Calculated properties

Compound	Symmetry	Theory	Result
Ir1 Ni2 Sn4	R-3m, rhombohedral	r2SCAN	cell volume per atom 18.9 Å³ per atom
La3MgN	Pm-3m	r2SCAN+rVV10	elastic tensor component C11 112 GPa; elastic tensor component C12 33.2 GPa; elastic tensor component C44 34.9 GPa